Calculated properties

[DFT (r2SCAN)] MnP-type zirconium monotelluride: average phonon frequency of the Zr atoms = 153 cm-1, average phonon frequency of the Te atoms = 126 cm-1
[r2SCAN+rVV10] scandium sesquitelluride (Sc2Te3) in No. 11: average phonon frequency of the Sc atoms = 188 cm-1, average phonon frequency of the Te atoms = 101 cm-1
[DFT (r2SCAN)] Ti2FePdSb2 in No. 122: mean phonon frequency = 188 cm-1, Debye temperature from the first moment of the phonon density of states = 361 K, largest phonon band gap = 0 cm-1, zero-point energy (ZPE) = 35.0 meV atom⁻¹, gravimetric heat capacity at constant volume (298 K) = 0.277 J/(g K)
[DFT (r2SCAN)] AuInS in No. 14: average phonon frequency of the Au atoms = 91 cm-1, average phonon frequency of the In atoms = 124 cm-1, average phonon frequency of the S atoms = 252 cm-1